Simulation summary

Compound & System & Theory & Remark & IE from the bulk valence band edge (two-face mean) [eV] \\
\hline
free-standing (201) slab of antipolar orthorhombic (Pbca) ZrO$_2$ with 8 cation layers & 10.1 x 5.3 x 5.1 Å reference cell for hkl, uncovered surfaces & r2SCAN+rVV10 & the same calculation in HSE06 missed its lab check; the k-mesh can miss a band edge & 6.41 \\